At the PET-OMat-S (machine-learned potential) level, SnPb2CdZnSe5 (space group Cm) shows a volume of 27.0 Å³/atom.
According to PBE+D3(BJ), a sheet of AgNO2 (space group Imm2) (3 layers) has a mean distance to the nearest neighbour of 1.477 Å, a height between the outermost atoms of 9.508 Å and a mean spacing of the layers of 3.581 Å.